Computed values

At the PBE0-D3(BJ)/SMD//B3LYP-D4 level, the aqueous cleavage of the Si-H bond of Si(SiH3)(SnH3)(OH)-H (a cluster model of SiGeSn) by HF2⁻ (3 further explicit waters, etchant at 1 mol/L, associative path) (remark: this method missed its lab check) shows a Δ‡G at 25 °C (greatest increase from the reactants or any preceding local minimum) of 62.7 kJ/mol and a log10 of the Eyring rate constant per bond (s⁻¹) at 25 °C and 1 M etchant of 1.8.
At the TASK on r2SCAN+rVV10 geometries level, a hexagonal wurtzite Al0.67Sc0.33N(0001) slab between the Ti-terminated (111) surfaces of two TiN electrodes shorted together (8 cation planes thick, ordered alloy with zigzag chains of the rarer cation, rock-salt TiN strained to fit the film, abrupt single-domain model, with 1/3 H added for each outermost cation at its top interface) (remark: not checked against measurements; the electrode is strained by up to 5.6%) shows a difference in average electron barrier height of the two interfaces (polarization up minus down) of -0.21 eV.
According to DFT (PBEsol), Ta-site Os impurity at the screw dislocation (b = 1/2⟨111⟩) in tantalum (Ta) in Im-3m, No. 229 (b = 1/2⟨111⟩, line direction ⟨111⟩, defect spacing of 8.5 Å along the line) has a dNN(Os) at the dislocation core of 2.72 angstrom, a q_Löwdin(Os) at the dislocation core of 0.25 e, a distance of the lowest-energy site from the dislocation core centre of 5.8 angstrom and an excess Voronoi volume of its most stable site in the clean dislocation core of -0.3 %.
According to r2SCAN meta-GGA, interstitial F at the As core of the 90° Shockley partial in GaAs in F-43m (Burgers vector 1/6⟨112⟩, line along ⟨110⟩, glide plane (111), core structure: glide set, with the double-period reconstruction, one defect per 16.0 Å of line) has a nearest-neighbor distance of F in bulk, q = -1 of 2.30 angstrom and a net charge on the fluorine atom from Löwdin population analysis, for the bulk defect with total charge -1 of -0.52 e.
According to ωB97M-V//ωB97X-D3(BJ), the protolytic elimination of HCl from IrCl(CO)3 + HI to form IrI(CO)3 in the gas phase (remark: this method missed its lab check on activation energies) has an activation enthalpy ΔH‡ at 298 K for the singlet pathway from isolated reactants of 23.8 kJ/mol.
According to LAK on r2SCAN geometries, an H atom (neighbours In at 2.02 Å (which has 5 O), Zn at 2.02 Å (3 O), In at 2.09 Å (4 O); nearest O at 2.43 and 2.54 Å) at an O vacancy with one H 2.0 Å away (charge 0; as H on metal; the missing O was bonded to 2 In and 2 Zn; the metals nearest to the vacant site are In at 2.1 Å, In at 2.2 Å, Zn at 2.2 Å, Zn at 2.4 Å and Zn at 3.4 Å) in amorphous multicomponent oxide with In, Ga and Zn cations in a mole ratio of 2:1:1 (remark: not checked against measurements; a learned potential made the glass; it may ionize in a larger cell; this form is never the stable one in HSE06) has a one-third of the trace of the ¹H hyperfine tensor of 59.9 MHz, a smallest-magnitude principal value of the ¹H hyperfine tensor of 56.4 MHz, a ¹H A-tensor principal value (middle by absolute value) of 57.3 MHz and an A_max(¹H) (hyperfine principal value of largest magnitude) of 65.9 MHz.
At the r2SCAN meta-GGA level, an O vacancy near the interface of amorphous HfO2 on amorphous Al2O3 (0.1 Å into the amorphous Al2O3 from interface 1) (remark: one site in one model; the glass itself may hold the carrier; a lower structure may be missing; the same calculation in HSE06 missed its lab check) shows a defect level (+2/0) above EV of a-HfO2 of 3.76 eV.
At the HSE06 hybrid DFT level, interstitial H in the Al2O3/Ge(001) interface region (0.2 Å into the Ge from interface 1, the upper (001) face of Ge against Al2O3, bonded to 1 O at charge +1, bonded to 1 Ge at charge -1) (remark: one site in one model; one charge is only metastable; not converged with the cell's size; its depth differs with its charge; this method missed its lab check; includes rebonding) shows a total mass-weighted displacement, +1/0 of 13.0 amu^½ Å.